First-principles data

[MEAM (force field)] Pt3Co7 (space group C2/m, #12): shear modulus (Hill average) = 81.24 GPa, Young's modulus (Hill average) = 216.8 GPa, Poisson's ratio (Hill average) = 0.334, longitudinal speed of sound in a polycrystal = 5.014 km/s, transverse speed of sound in a polycrystal = 2.501 km/s, elastic Debye temperature = 357.6 K
[HSE06] CuNiAl12 (space group R-3) (remark: doubtful: it includes the strain energy of another functional's geometry): formation energy = -0.1 eV/atom
[HSE06] Cs2SrSn2S4 (space group C2/m), In substituting for Sn, 1 in 6: theoretical widest gap near the Fermi level = 0.879 eV, theoretical gap between filled and empty levels = 0.000 eV
[PET-OMat-S (machine-learned potential)] GaPd2SrSi (space group P4/nmm, #129), In dopant on a Si site, 1/8 substitution: substitution energy = 0.2 eV
[HSE06] SrPdPt2O6 (space group Cmmm), Cu substituting for Pd, 1 in 4 (remark: doubtful: it includes the strain energy of another functional's geometry): substitution energy = 0.0 eV
[PBEsol] InAgMgSe3 (space group Cm, #8): formation energy = -0.6 eV/atom
[r²SCAN+D3(BJ)-ATM] RuTi2 (space group Cmcm, #63): density of states within about 0.4 eV of the Fermi level = 0.719 states/eV per atom
[r2SCAN] Ba3Sc2Bi4 (space group C2/m): formation energy = -1.0 eV/atom
[GAM] ordered Ba3Mo0.5W1.5O9 (space group R3, #146): hole mass (harmonic mean over directions) = 5.421 m_e
[LDA] InAsS3 (space group Pnma, #62), Sb dopant on an As site, 1/8 substitution (remark: doubtful: it includes the strain energy of another functional's geometry): substitution energy = -0.4 eV
[PBEsol] Ir4FeRu4 (space group I4/mmm, #139) (remark: without LO-TO splitting): highest zone-center phonon = 236 cm-1
[HSE06] SrS2 (strontium disulfide) (space group C2/c, #15), (010) facet, 6.7 Å thick film: electron affinity = 2.3 eV
[LDA] Al2Ge2O7 (space group C2/c), (001) surface, 9.1 Å film (remark: doubtful: it includes the strain energy of another functional's geometry): surface energy = 1.3 J/m2
[r2SCAN] Si3C(11-20) (space group P-6m2, #187), 6.8 Å thick film: surface energy = 0.5 J/m2
[HSE06] Ir2Cu2Ag2Ni (space group Cm, #8) (remark: doubtful: the cell and its end members may not have kept one structure): energy of mixing from NiAg2Cu4 and NiAg2Ir4 in the Cm structure = 105.8 meV/atom
[SevenNet-l3i5 (machine-learned potential)] Ni4PdCo2(11-20) (space group R3m, #160), 6.3 Å thick film: surface energy = 2.3 J/m2
[SevenNet-0 (machine-learned potential)] ordered Cs0.5Rb0.5Cd0.5Hg0.5Sb (space group P3m1, #156), neutral vacancy on the Cd sublattice, relative to the pure elements, supercell of 24 atoms: formation energy = 1.0 eV
[r²SCAN+rVV10] CaNi4Ga8 (space group C2/m), Pt substituting for Ni, 1 in 8: density of states within about 0.4 eV of the Fermi level = 0.334 states/eV per atom
[r2SCAN] Al2ScLa (space group P4/mmm, #123): lattice constant a = 3.586 Å, lattice constant c = 7.245 Å
[BEEF-vdW] In5NiPd6(001) (space group Immm, #71), 19.4 Å thick film (remark: doubtful: it includes the strain energy of another functional's geometry): surface energy = 0.7 J/m2
[PBEsol] Ni6Cu5Al (space group Immm): elastic Debye temperature = 437.9 K
[HSE06] Ta8VMo (space group Cm): volume = 17 Å³/atom
[r2SCAN] Al2SrTe4(100) (space group I422, #97), 4.1 Å thick film: electron affinity = 3.1 eV
[MS-B86bl] Al3Cu2NiHf2Sc (space group Amm2, #38), neutral antisite Al on the Ni sublattice, relative to the pure elements, supercell of 36 atoms (remark: doubtful: it includes the strain energy of another functional's geometry): formation energy = 1.6 eV
[r2SCAN] RhKSe2(10-10) (space group P-3m1, #164), 6.6 Å thick film: surface energy = 0.6 J/m2
[LDA] SnScZr5Mg (space group Amm2, #38): density of states within about 0.4 eV of the Fermi level = 0.988 states/eV per atom, energy of mixing from MgZr6Sn and MgSc6Sn in the P-6m2 structure = 9.900 meV/atom
[r²SCAN-L] Y4CSeS2 (space group P2/m), P substituting for Se, 25% P: density of states within about 0.4 eV of the Fermi level = 0.281 states/eV per atom
[PET-OMat-S+D3(BJ) (machine-learned potential)] ordered Hf0.5Zr0.5PdGe (space group Pmn21, #31): transverse speed of sound in a polycrystal = 2.738 km/s, elastic Debye temperature = 356.2 K
[GAM] ZnTaTiC(11-20) (space group R3m, #160), 7.7 Å thick film: work function = 3.3 eV
[r²SCAN+SOC] La2Sr(110) (space group I4/mmm, #139), 7.9 Å thick film: surface energy = 0.6 J/m2
[PBEsol] MnBaAs2O8 (space group C2/m, #12), neutral vacancy on the O sublattice (site 1 of 3), calculated in a cell of 36 atoms (remark: not the ground state): net spin moment of the cell = 9 μB, largest spin moment on one atom = 2.564 μB
[HSE06+D3(BJ)] WNbS4 (space group R3m, #160): density of states within about 0.4 eV of the Fermi level = 0.294 states/eV per atom